Compound; Symmetry; Method; r2SCAN band gap before spin-orbit correction [eV]
Rb2Cu2PdBr6; C2/m; r2SCAN; 0.66
ScH2Br3; P63/mmc; r2SCAN; 2.15
Zn2InO2(PO4); C2/c; r2SCAN; 2.80
RbLiTeO4; I-4; r2SCAN; 3.72
Na2PdBr6; P21/c; r2SCAN; 1.26
(H3O)Al(H5O2)F5·2H2O; Pc; r2SCAN; 7.15
KNa3H4; I4/mmm; r2SCAN; 3.53
C13H9BrF3N; P21/m; r2SCAN; 2.99